| formula | space group | case | method | remark | formation energy [eV] |
|---|---|---|---|---|---|
| TiMoN2 | P3m1 | neutral vacant N site (site 1 of 4), 32-atom cell, from the pure elements | PBE | doubtful: it includes the strain energy of another functional's geometry | 3.29 |
| B3P2Sb | P3m1 | neutral vacant P site (site 1 of 2), 24-atom cell, from the pure elements | LDA | doubtful: it includes the strain energy of another functional's geometry | 4.13 |
| Co2GeSi | P21 | neutral vacant Co site (next to 6 Co, 3 Ge and 4 Si), 32-atom cell, from the pure elements | PBEsol | - | 1.26 |
| GaSe | - | neutral Ga vacancy in a sheet, 36-atom cell, Ga-rich | PET-OMat-S (machine-learned potential) | - | 2.28 |